Calculated properties

r2SCANh predicts that Bi2NiO6 (P42/mnm) has a calculated direct band gap of 0.47 eV, a mass per unit volume of 8.53 g/cc and an E_hull (compound itself excluded from the hull) of 42 meV/atom.